Within r²SCAN's bands fitted to HSE06's (with spin-orbit coupling), CuZn2InSe4 (space group I-42m, #121) (temperature: 600, bands: hse06, carriers: holes, doping: 19) is found to have a band gap of the bands used, in HSE06 with spin-orbit coupling of 1.37 eV. Within r²SCAN's bands fitted to HSE06's (with spin-orbit coupling), LaHfSbO6 (space group P312) is found to have a band gap of the bands used, in HSE06 with spin-orbit coupling of 5.17 eV. Within r²SCAN's bands fitted to HSE06's (with spin-orbit coupling), BaSrMgP2 (space group Cmc21, #36) is found to have a band gap of the bands used, in HSE06 with spin-orbit coupling of 1.79 eV. Zn4SeS3 (space group R3m, #160) was studied in r²SCAN's bands fitted to HSE06's (with spin-orbit coupling), where its band gap of the bands used, in HSE06 with spin-orbit coupling equals 2.60 eV. Sr2CaBN3 (space group P4/mmm, #123) was studied in r²SCAN's bands fitted to HSE06's (with spin-orbit coupling), where its band gap of the bands used, in HSE06 with spin-orbit coupling equals 1.74 eV. W3Se5S (space group C2/m) (temperature: 300, bands: hse06, carriers: holes, doping: 19) was studied in r²SCAN's bands fitted to HSE06's (with spin-orbit coupling), where its band gap of the bands used, in HSE06 with spin-orbit coupling equals 1.37 eV. spinel CdIn2O4 was studied in r²SCAN's bands fitted to HSE06's (with spin-orbit coupling), where its band gap of the bands used, in HSE06 with spin-orbit coupling equals 2.53 eV. Within r²SCAN's bands fitted to HSE06's (with spin-orbit coupling), MgCdZn2O4 (space group I-42m, #121) is found to have a band gap of the bands used, in HSE06 with spin-orbit coupling of 2.47 eV.